First-principles data

Task: estimate the rev-vdW-DF2//r2SCAN+rVV10 result for the reaction Mo(PhEt)2 → C16H19Mo* + H* (by C-H scission; Mo(PhEt)2 = bis(ethylbenzene)molybdenum) at a full inhibitor layer of trimethoxy(propyl)silane (bound by Si(nPr)(OMe)3 → SiC5H13O2* + CH2O* + ½ H2; 2.0 per nm²) on bare (110) face of tungsten (1.48 nm² supercell) (remark: not checked against measurements; the inhibitors move aside, over an unknown barrier).
Answer: ΔETS (vs. separated reactants) 1.67 eV, Ea from the adsorbed state 2.44 eV, inhibitor-induced shift in transition-state energy (inhibited minus uninhibited surface, each at its best site) 4.92 eV and reaction energy before product desorption, relative to the separated reactants 1.07 eV

Q: What does rev-vdW-DF2//r2SCAN+rVV10 give for the reaction Hf(NMe2)4 → C8H23HfN4* + H* (by C-H scission; Hf(NMe2)4 = tetrakis(dimethylamido)hafnium) at a full inhibitor layer of 2,2,6,6-tetramethyl-3,5-heptanedione (enol) (bound by Hthd → C11H19O2* + ½ H2; 1.9 per nm²), less one molecule per cell, on bare (0001) face of ruthenium (1.57 nm² supercell) (remark: not checked against measurements)?
A: The ΔETS (vs. separated reactants) is -0.55 eV, the Ea from the adsorbed state is 0.36 eV, the inhibitor-induced shift in transition-state energy (inhibited minus uninhibited surface, each at its best site) is 2.28 eV and the reaction energy before product desorption, relative to the separated reactants is -0.94 eV.

Q: What does rev-vdW-DF2//r2SCAN+rVV10 give for the reaction [C4H4N]* + MoO2Cl2 → Cl* + [C4H4N]MoO2Cl* at a full inhibitor layer of pyrrole (bound by pyrrole → C4H4N* + ½ H2; 3.9 per nm²) on bare TiN(100) surface (1.78 nm² supercell) (remark: not checked against measurements; its electronic state is in doubt; other bonds change too)?
A: The ΔETS (vs. separated reactants) is -0.99 eV and the Ea from the adsorbed state is 0.63 eV.

Task: estimate the optB88-vdW//r2SCAN+rVV10 result for the reaction SiMe3(NMe2) → C5H14NSi* + H* (by C-H scission; SiMe3(NMe2) = (dimethylamino)trimethylsilane) on bare WC(0001), ending in W (0.88 nm² supercell) (remark: r2SCAN+rVV10 missed its lab check on barriers).
Answer: ΔETS (vs. separated reactants) -0.79 eV